Calculated properties

Q: What does PBEsol on r2SCAN+rVV10 geometries give for an M-phase (P21/c) Hf₀.₅Zr₀.₅O₂ (1̄11) film with 6 layers of metal ions and vacuum on both sides (Hf and Zr in alternate planes, bare, doped with 2 Ga for Hf and 1 O vacancy per 44 Å² cell, dopants in the second cation layer) (remark: not checked against measurements; includes a move of the O vacancy to the surface)?
A: The solution energy (taking up β-Ga2O3 and giving off monoclinic HfO2) is 0.956 eV per Ga and the change on doping in the vacuum-level step (face near the dopants minus far face) is -0.05 eV.